* Rh2CdPb2Ge in Fmm2, No. 42: DFT-PBE density ρ 10.74 g/cm^3, mean nearest-neighbor separation 2.769 Å, lattice constant a 5.809 Å, b-axis lattice constant 8.899 Å, c-axis lattice parameter 9.632 Å, average distance from Pb to its 15 nearest neighbors 3.310 Å
* InGaSc2O6 in Cm, No. 8: DFT-PBE density ρ 5.028 g/cm^3, mean nearest-neighbor separation 2.025 Å, lattice constant a 11.69 Å, b-axis lattice constant 3.179 Å, c-axis lattice parameter 6.823 Å, β angle of the conventional unit cell 105.1 °
* SnSiGeO6 in P1, No. 1: DFT-PBEsol density ρ 4.042 g/cm^3, mean nearest-neighbor separation 1.706 Å, lattice constant a 4.893 Å, b-axis lattice constant 5.178 Å, c-axis lattice parameter 5.770 Å, average distance from Si to its 4 nearest neighbors 1.637 Å
* Ti2TaNbSi8 in C222, No. 21: DFT-PBEsol density ρ 5.842 g/cm^3, mean nearest-neighbor separation 2.533 Å, lattice constant a 8.245 Å, b-axis lattice constant 8.574 Å, c-axis lattice parameter 4.779 Å, average distance from Nb to its 10 nearest neighbors 2.682 Å
* Ir2PdNiSi2Ge2 in Pm: DFT-PBEsol density ρ 10.82 g/cm^3, mean nearest-neighbor separation 2.398 Å, lattice constant a 5.443 Å, b-axis lattice constant 3.517 Å, c-axis lattice parameter 6.019 Å, β angle of the conventional unit cell 90.08 °
* Rb2N2O3SeS2 in Pm, No. 6: DFT-PBEsol density ρ 2.848 g/cm^3, mean nearest-neighbor separation 1.764 Å, lattice constant a 5.599 Å, b-axis lattice constant 6.178 Å, c-axis lattice parameter 6.632 Å, β angle of the conventional unit cell 97.58 °
* ordered Ta0.25Nb0.75P in Pmm2, No. 25: DFT-r2SCAN density ρ 7.591 g/cm^3, mean nearest-neighbor separation 2.539 Å, lattice constant a 3.329 Å, b-axis lattice constant 6.650 Å, c-axis lattice parameter 5.766 Å, average distance from P to its 6 nearest neighbors 2.541 Å
* Li3NbTeS3 in R3m: DFT-PBEsol density ρ 2.429 g/cm^3, mean nearest-neighbor separation 2.381 Å, lattice constant a 8.938 Å, c-axis lattice parameter 10.00 Å, average distance from S to its 4 nearest neighbors 2.432 Å, average distance from Te to its 4 nearest neighbors 2.806 Å